Within r2SCAN, TaNbAu [#11] is found to have a real relative permittivity (n² − k²) at 633 nm of -4.2 and an optical dielectric constant (imaginary part, 633 nm) of 24.